compound	space group	functional	result
Li2BaMn4N4	I4/mmm	DFT-HSE06	calculated Eg (direct) 1.27 eV
ThZr5Ni2	P21/m	DFT-r2SCAN	modulus of rigidity (G) 29 GPa; elastic modulus 78 GPa